DFT results

We ran r²SCAN on Mg on B's site next to N on B's site in h-BN (space group P63/mmc) (at the measured lattice, charge +2, C1 symmetry, atom: the defect's N, with 3 N as neighbours) and found that its ω<sub>E</sub> (stiffest axis, all other atoms clamped) is 1188 cm⁻¹, its single-atom vibrational frequency along the axis of intermediate stiffness with all other atoms frozen is 1028 cm⁻¹ and its Einstein wavenumber along the softest principal axis (all other atoms fixed) is 621 cm⁻¹.

We ran r²SCAN on a S substitutional on C next to a vanadium substitutional on Si in 4H-silicon carbide (space group P6<sub>3</sub>mc, No. 186) (4H polytype, charge +3, C3v symmetry, atom: the defect's S, with 3 Si and 1 V as neighbours) and found that its ω<sub>E</sub> (stiffest axis, all other atoms clamped) is 401 cm⁻¹, its single-atom vibrational frequency along the axis of intermediate stiffness with all other atoms frozen is 398 cm⁻¹ and its Einstein wavenumber along the softest principal axis (all other atoms fixed) is 351 cm⁻¹.

We ran r²SCAN on the Li–Li complex (Li<sub>Zn</sub>–Li<sub>i</sub>) in B4 zinc oxide (charge 0, Cs symmetry, atom: the defect's Li with the longer distance to its nearest O, with 4 O, 1 Li and 3 Zn as neighbours) (remark: the structure may be metastable in r2SCAN) and found that its ω<sub>E</sub> (stiffest axis, all other atoms clamped) is 618 cm⁻¹, its single-atom vibrational frequency along the axis of intermediate stiffness with all other atoms frozen is 416 cm⁻¹ and its Einstein wavenumber along the softest principal axis (all other atoms fixed) is 412 cm⁻¹.

When interstitial O next to interstitial O in beta-Ga2O3 (space group C2/m) (charge 0, at a 3-fold site of O, C1 but nearly Cs symmetry, atom: the other of the defect's two O, with 1 O and 1 Ga as neighbours) is calculated with r²SCAN, the ω<sub>E</sub> (stiffest axis, all other atoms clamped) is 696 cm⁻¹, the single-atom vibrational frequency along the axis of intermediate stiffness with all other atoms frozen is 477 cm⁻¹ and the Einstein wavenumber along the softest principal axis (all other atoms fixed) is 206 cm⁻¹.

We ran PBEsol at r2SCAN's lattice on the Zn–Li complex (Zn<sub>Si</sub>–Li<sub>i</sub>) in diamond cubic silicon (space group Fd-3m, No. 227) (charge 0, nearly C3v symmetry, atom: the defect's Li, with 1 Zn and 9 Si as neighbours) and found that its highest local vibrational mode (LVM) frequency with only this atom allowed to move (64-site supercell, single-k-point sampling) is 418 cm⁻¹.

When the O–O complex (O<sub>S</sub>–O<sub>S</sub>) in 2H-molybdenum disulfide (2H polytype, at the measured lattice, charge 0, D3h symmetry, atom: the other of the defect's two O, with 3 Mo and 1 O as neighbours) is calculated with r²SCAN, the ω<sub>E</sub> (stiffest axis, all other atoms clamped) is 574 cm⁻¹, the single-atom vibrational frequency along the axis of intermediate stiffness with all other atoms frozen is 452 cm⁻¹ and the Einstein wavenumber along the softest principal axis (all other atoms fixed) is 451 cm⁻¹.

We ran r²SCAN on the O–vacancy complex (O<sub>Se</sub>–V<sub>Se</sub>) in 2H-tungsten diselenide (2H polytype, at the measured lattice, charge -1, Cs but nearly C3v symmetry, atom: the defect's O, with 3 W as neighbours) and found that its ω<sub>E</sub> (stiffest axis, all other atoms clamped) is 546 cm⁻¹, its single-atom vibrational frequency along the axis of intermediate stiffness with all other atoms frozen is 482 cm⁻¹ and its Einstein wavenumber along the softest principal axis (all other atoms fixed) is 468 cm⁻¹.

We ran r²SCAN on N on O's site next to Sr on La's site in rhombohedral LaAlO3 (space group R-3c) (charge +2, C1 symmetry, atom: the defect's N, with 2 O, 1 Al, 1 La and 1 Sr as neighbours) and found that its ω<sub>E</sub> (stiffest axis, all other atoms clamped) is 736 cm⁻¹, its single-atom vibrational frequency along the axis of intermediate stiffness with all other atoms frozen is 639 cm⁻¹ and its Einstein wavenumber along the softest principal axis (all other atoms fixed) is 529 cm⁻¹.

When the Al–Ge complex (Al<sub>Y</sub>–Ge<sub>Y</sub>) in bixbyite yttrium oxide (charge +1, C1 symmetry, atom: the defect's Al, with 5 O as neighbours) is calculated with r²SCAN, the ω<sub>E</sub> (stiffest axis, all other atoms clamped) is 441 cm⁻¹, the single-atom vibrational frequency along the axis of intermediate stiffness with all other atoms frozen is 398 cm⁻¹ and the Einstein wavenumber along the softest principal axis (all other atoms fixed) is 306 cm⁻¹.

We ran r²SCAN on the C–C complex (C<sub>O</sub>–C<sub>O</sub>) in ordered Hf<sub>0.5</sub>Zr<sub>0.5</sub>O<sub>2</sub> (space group Pc, No. 7) (polar orthorhombic phase, Hf and Zr in alternate (001) planes, charge +4, at a 4-fold site of O, C1 symmetry, atom: the other of the defect's two C, with 1 C, 2 O, 2 Zr and 2 Hf as neighbours) (remark: the structure may be metastable in r2SCAN) and found that its ω<sub>E</sub> (stiffest axis, all other atoms clamped) is 1210 cm⁻¹, its single-atom vibrational frequency along the axis of intermediate stiffness with all other atoms frozen is 953 cm⁻¹ and its Einstein wavenumber along the softest principal axis (all other atoms fixed) is 652 cm⁻¹.

We ran RPBE at r2SCAN's lattice on the Al–vacancy complex (Al<sub>Si</sub>–V<sub>N</sub>) in Si<sub>2</sub>N<sub>2</sub>O (disilicon dinitride oxide) (space group Cmc2<sub>1</sub>, No. 36) (charge 0, C1 symmetry, atom: the defect's Al, with 1 O and 2 N as neighbours) and found that its ω<sub>E</sub> (stiffest axis, all other atoms clamped) is 619 cm⁻¹.

When the Mg–Si complex (Mg<sub>In</sub>–Si<sub>In</sub>) in cubic indium oxide (charge 0, C1 symmetry, atom: the defect's Si, with 4 O as neighbours) is calculated with r²SCAN (remark: the structure may be metastable in r2SCAN; further local modes may be missing), the ω<sub>E</sub> (stiffest axis, all other atoms clamped) is 607 cm⁻¹, the single-atom vibrational frequency along the axis of intermediate stiffness with all other atoms frozen is 543 cm⁻¹ and the Einstein wavenumber along the softest principal axis (all other atoms fixed) is 522 cm⁻¹.

When the B–N complex (B<sub>Al</sub>–N<sub>i</sub>) in wurtzite aluminum nitride (space group P6<sub>3</sub>mc, No. 186) (charge +3, Cs symmetry, atom: the defect's N, with 2 N and 1 B as neighbours) is calculated with r²SCAN (remark: the structure may be metastable in r2SCAN), the ω<sub>E</sub> (stiffest axis, all other atoms clamped) is 1128 cm⁻¹, the single-atom vibrational frequency along the axis of intermediate stiffness with all other atoms frozen is 949 cm⁻¹ and the Einstein wavenumber along the softest principal axis (all other atoms fixed) is 655 cm⁻¹.

When Li on Mg's site next to interstitial H in MgO (space group Fm-3m) (charge 0, Cs symmetry, atom: the defect's Li, with 1 H and 5 O as neighbours) is calculated with r²SCAN, the ω<sub>E</sub> (stiffest axis, all other atoms clamped) is 617 cm⁻¹, the single-atom vibrational frequency along the axis of intermediate stiffness with all other atoms frozen is 382 cm⁻¹ and the Einstein wavenumber along the softest principal axis (all other atoms fixed) is 313 cm⁻¹.

When the Bi–S complex (Bi<sub>Ge</sub>–S<sub>Ge</sub>) in germanium-I (at the measured lattice, charge -1, Cs symmetry, atom: the defect's S, with 2 Ge as neighbours) is calculated with r²SCAN, the ω<sub>E</sub> (stiffest axis, all other atoms clamped) is 339 cm⁻¹, the single-atom vibrational frequency along the axis of intermediate stiffness with all other atoms frozen is 215 cm⁻¹ and the Einstein wavenumber along the softest principal axis (all other atoms fixed) is 163 cm⁻¹.

We ran r²SCAN on H at an interstitial site in theta-alumina (charge -1, Cs symmetry, atom: the defect's H, with 2 Al as neighbours) and found that its ω<sub>E</sub> (stiffest axis, all other atoms clamped) is 2042 cm⁻¹, its single-atom vibrational frequency along the axis of intermediate stiffness with all other atoms frozen is 1787 cm⁻¹ and its Einstein wavenumber along the softest principal axis (all other atoms fixed) is 1208 cm⁻¹.